{"compound": "defect complex of an oxygen vacancy and an added hydrogen atom near the a-ZrO2/a-Al2O3 heterointerface", "system": "5.4 Å into the amorphous ZrO2 from interface 1", "method": "HSE06", "remark": "one site in one model; the glass itself may hold the carrier; includes a wider rearrangement of the stack; its depth differs with its charge; this method missed its lab check", "(+1/-1) charge transition level above the a-ZrO2 VBM [eV]": 4.34}